DFT results

According to SevenNet-l3i5 (machine-learned potential), a neutral As monovacancy (next to 1 Al and 3 Ga) in Ga2AlAs3 (space group #156) (supercell size: 24 atoms, reference: pure elements) has an E_form of 2.89 eV.

According to DFT (LDA), GaAlO3 (space group #155) has a volume of 8.9 Å³ per atom.